First-principles data

Crystal & Space group & System & Theory & Remark & E$_{B}$(Te 3d) − E$_{B}$(Te 3d, perfect crystal) [eV] \\
\hline
zinc-blende CdTe & F-43m & vacancy of Te next to interstitial H, charge +1, atom: Te with 4 Cd at 2.76 to 2.87 Å, 4.7 Å from the defect & PBEsol ΔSCF on r²SCAN geometries & such values missed their lab check, which had only other elements & 0.34 \\